Computed values

## C11H13BrO2Se [Cc]
r2SCAN+rVV10 results
average electron effective mass: 2.30 m₀

## tetragonal HfCoBN [P4/nmm]
DFT (r2SCAN) results
V$_{zz}$(N): -1.01 ×10²¹ V/m²
asymmetry parameter of the electric field gradient at N: 0.00
size of the N NMR quadrupolar coupling C$_Q$: 0.498 MHz
highest N NQR frequency: 0.374 MHz

## hexagonal Ba$_3$ZrRu$_2$O$_9$ [P6$_3$/mmc]
DFT (r2SCAN) results
imaginary part of the dielectric constant due to interband transitions at 3 eV: 2.1
imaginary part of the dielectric constant due to interband transitions at 5 eV: 3.0

## Y2PdSi [Amm2]
DFT (r2SCAN) results
ε′(633 nm): 1.4
imaginary permittivity ε″ at 633 nm: 18

## orthorhombic AmTaN$_3$ [Pnma]
DFT (r2SCAN) results
V$_{zz}$(Ta): -10.1 ×10²¹ V/m²
asymmetry parameter of the electric field gradient at Ta: 0.76
size of the Ta NMR quadrupolar coupling C$_Q$: 775 MHz
highest Ta NQR frequency: 156 MHz

## Hf4Co5Zn [P4/mmm]
DFT (r2SCAN) results
total spin magnetization with SOC: 3.00 μB per formula unit

## Li4PN3 [Cc]
DFT (r2SCAN) results
P 3p orbital occupancy per atom: 1.6
P 3p-band center vs. VBM (occupied states): -4.59 eV
N 2p orbital occupancy per atom: 4.6
N 2p-band center vs. VBM (occupied states): -2.49 eV

## TaAgAl2 [P4/mmm]
DFT (r2SCAN) results
volume-normalized absorption cross section of a small nanosphere in water (400–700 nm): 13 μm²/μm³
volume-normalized absorption cross section of a small nanosphere in water (700–1350 nm): 7.6 μm²/μm³